Calculated properties

Task: estimate the r2SCAN+rVV10 result for the (11-8) surface plane of CdHgCuTe3 (C2/m).
Answer: work function Φ 5.0 eV